DFT results

ordered Mg₀.₈Zn₀.₂O [I4/m] by G0W0 with the Bethe-Salpeter equation (from r2SCAN) -> G0W0-BSE energy of the first direct exciton 6.55 eV, computed excitonic binding energy entering the optical bandgap 0.41 eV